{"formula": "D022 Pd3Nb", "xc": "TASK", "remark": "not checked against measurements", "ρλ along the a axis at constant λ [×10⁻¹⁶ Ω m²]": 11.1, "resistivity–mean free path product for transport along c, constant-λ approximation [×10⁻¹⁶ Ω m²]": 20.7, "directionally averaged resistivity–mean free path product, constant-λ approximation [×10⁻¹⁶ Ω m²]": 13.2}
{"formula": "α-titanium carbosilicide", "case": "geometry optimized at the r²SCAN level", "xc": "LAK", "ρλ along the a axis at constant λ [×10⁻¹⁶ Ω m²]": 15.3, "resistivity–mean free path product for transport along c, constant-λ approximation [×10⁻¹⁶ Ω m²]": 14.0, "ratio λ/⟨σ⟩ of mean free path to direction-averaged conductivity (constant λ) [×10⁻¹⁶ Ω m²]": 14.8}
{"formula": "SnPb3Zr5", "sg": "P6_3/mcm", "case": "geometry optimized at the r²SCAN level", "xc": "r²SCAN", "ρλ along the a axis at constant λ [×10⁻¹⁶ Ω m²]": 33.7, "resistivity–mean free path product for transport along c, constant-λ approximation [×10⁻¹⁶ Ω m²]": 14.8, "ratio λ/⟨σ⟩ of mean free path to direction-averaged conductivity (constant λ) [×10⁻¹⁶ Ω m²]": 23.6}
{"formula": "Os2LuSi2", "sg": "I4/mmm", "xc": "r2SCAN + SOC", "remark": "not checked against measurements", "ρλ along the a axis at constant λ [×10⁻¹⁶ Ω m²]": 14.1, "resistivity–mean free path product for transport along c, constant-λ approximation [×10⁻¹⁶ Ω m²]": 10.3, "directionally averaged resistivity–mean free path product, constant-λ approximation [×10⁻¹⁶ Ω m²]": 12.6}
{"formula": "AuLa", "sg": "Pnma", "case": "r2SCAN-relaxed structure, b < c < a", "xc": "r2SCAN + SOC", "ρλ along the a axis at constant λ [×10⁻¹⁶ Ω m²]": 38.0, "ρ₀λ product along b (constant mean free path approximation) [×10⁻¹⁶ Ω m²]": 36.0, "resistivity–mean free path product for transport along c, constant-λ approximation [×10⁻¹⁶ Ω m²]": 27.6, "ratio λ/⟨σ⟩ of mean free path to direction-averaged conductivity (constant λ) [×10⁻¹⁶ Ω m²]": 33.2}
{"formula": "Ga4YLi", "sg": "P-6m2", "case": "geometry optimized at the r²SCAN level", "xc": "LAK", "ρλ along the a axis at constant λ [×10⁻¹⁶ Ω m²]": 91.3, "resistivity–mean free path product for transport along c, constant-λ approximation [×10⁻¹⁶ Ω m²]": 126, "ratio λ/⟨σ⟩ of mean free path to direction-averaged conductivity (constant λ) [×10⁻¹⁶ Ω m²]": 101}
{"formula": "Pt3Ta", "sg": "P2_1/m", "case": "r2SCAN-optimized geometry with lattice parameters a < b < c", "xc": "LAK", "ratio λ/⟨σ⟩ of mean free path to direction-averaged conductivity (constant λ) [×10⁻¹⁶ Ω m²]": 29.1}
{"formula": "vulcanite CuTe", "sg": "Pmmn", "case": "r2SCAN structure, axes a < b < c", "xc": "LAK", "remark": "without dispersion, so weakly bound layers or chains may lie too far apart; the lattice has imaginary phonons at 295 K in one or more functionals", "ρλ along the a axis at constant λ [×10⁻¹⁶ Ω m²]": 9.29, "ρ₀λ product along b (constant mean free path approximation) [×10⁻¹⁶ Ω m²]": 13.5, "resistivity–mean free path product for transport along c, constant-λ approximation [×10⁻¹⁶ Ω m²]": 727, "ratio λ/⟨σ⟩ of mean free path to direction-averaged conductivity (constant λ) [×10⁻¹⁶ Ω m²]": 16.4}
{"formula": "anti-CdI2-type dititanium monoxide", "case": "geometry optimized at the r²SCAN level", "xc": "HSE", "ρλ along the a axis at constant λ [×10⁻¹⁶ Ω m²]": 20.4, "resistivity–mean free path product for transport along c, constant-λ approximation [×10⁻¹⁶ Ω m²]": 11.0, "ratio λ/⟨σ⟩ of mean free path to direction-averaged conductivity (constant λ) [×10⁻¹⁶ Ω m²]": 15.9}
{"formula": "NiHf2P", "sg": "P2_1/m", "case": "r2SCAN cell and atomic positions, with c > a > b", "xc": "GGA-PBEsol", "ratio λ/⟨σ⟩ of mean free path to direction-averaged conductivity (constant λ) [×10⁻¹⁶ Ω m²]": 17.4}
{"formula": "Co3ZrB2", "sg": "P6/mmm", "case": "geometry optimized at the r²SCAN level", "xc": "GGA-PBEsol", "remark": "the lattice has imaginary phonons at 295 K in one or more functionals", "ρλ along the a axis at constant λ [×10⁻¹⁶ Ω m²]": 23.1, "resistivity–mean free path product for transport along c, constant-λ approximation [×10⁻¹⁶ Ω m²]": 4.55, "ratio λ/⟨σ⟩ of mean free path to direction-averaged conductivity (constant λ) [×10⁻¹⁶ Ω m²]": 9.80}
{"formula": "HfI3", "sg": "P63/mcm", "case": "r2SCAN structure", "xc": "HSE", "remark": "without dispersion, so weakly bound layers or chains may lie too far apart; this method found a gap on its coarse mesh, which may be false", "ρλ along the a axis at constant λ [×10⁻¹⁶ Ω m²]": 7300, "resistivity–mean free path product for transport along c, constant-λ approximation [×10⁻¹⁶ Ω m²]": 32.4, "ratio λ/⟨σ⟩ of mean free path to direction-averaged conductivity (constant λ) [×10⁻¹⁶ Ω m²]": 96.3}